{"formula": "tetragonal HgCdTe2(100) [zincblende (110)]/tetragonal BAsO4(100) heterojunction", "xc": "r²SCAN+rVV10 with HSE06 band edges", "Ev(HgCdTe2) - Ev(BAsO4) [eV]": 6.26, "Ec(HgCdTe2) - Ec(BAsO4) [eV]": -0.0516}
{"formula": "orthorhombic BaPbO3(110)/hexagonal AlN(10-10) heterojunction", "xc": "r²SCAN+rVV10 with HSE06 band edges", "Ev(BaPbO3) - Ev(AlN) [eV]": -0.144, "Ec(BaPbO3) - Ec(AlN) [eV]": -5.27}
{"formula": "hexagonal KSnAs(10-10)/cubic BaSnO3(100) interface", "xc": "r²SCAN+rVV10", "interfacial work of separation [J m⁻²]": 1.15, "shortest film–substrate distance [Å]": 2.35, "interface dipole [eV]": -0.923}
{"formula": "Pnma SnS(100) on F-43m GaP(110)", "xc": "r²SCAN+rVV10", "interfacial work of separation [J m⁻²]": 0.418, "shortest film–substrate distance [Å]": 2.31, "interface dipole [eV]": -0.817}
{"formula": "Fm-3m Pd(111) on Fdd2 PdF4(100)", "xc": "r²SCAN+rVV10 with HSE06 band edges", "remark": "this method failed a lab check: a barrier's change between two metals on one substrate", "n-type Schottky barrier height [eV]": 1.04, "p-type Schottky barrier height [eV]": 1.92}
{"formula": "amorphous Si0.5Y0.5O1.5N0.17 on 4H-SiC", "xc": "DFT (r2SCAN)", "remark": "a learned potential made the glass", "density ρ of the insulating film [g cm⁻³]": 3.87, "gate dielectric optical permittivity ε_opt": 3.18}
{"formula": "rhombohedral LaAlO3(11-20) contacted by cubic PdCu3(110)", "xc": "r²SCAN+rVV10 with HSE06 band edges", "remark": "this method failed a lab check: a barrier's change between two metals on one substrate", "n-type Schottky barrier height [eV]": 1.95, "p-type Schottky barrier height [eV]": 3.29}
{"formula": "hexagonal Nb4AlC3(0001)/trigonal GaAsO4(0001) interface", "xc": "r²SCAN+rVV10", "remark": "this method failed a lab check: work of separation", "interfacial work of separation [J m⁻²]": 3.27}
{"formula": "C2/c Y2GeO5(20-1) on R-3m RbErO2(0001)", "xc": "r²SCAN+rVV10", "interfacial work of separation [J m⁻²]": 0.191, "shortest film–substrate distance [Å]": 3.08, "interface dipole [eV]": 0.869}
{"formula": "Rh(111) deposited on rhombohedral trifluoride-structured AlF3(11−20)", "xc": "r²SCAN+rVV10", "remark": "this method failed a lab check: a work of adhesion's change between two substrates", "interfacial work of separation [J m⁻²]": 0.350, "Wad (capped at 2γ_metal) [J m⁻²]": 0.348, "wetting angle [deg]": 150}
{"formula": "Y3HfN4", "sg": "Cmmm", "case": "(201) surface", "xc": "DFT (r2SCAN)", "surface energy γ [J m⁻²]": 1.22}
{"formula": "Pbcn FeAl3Si2(001) on I4/mmm SnF4(001)", "xc": "r²SCAN+rVV10", "remark": "this method failed a lab check: work of separation", "interfacial work of separation [J m⁻²]": 2.90}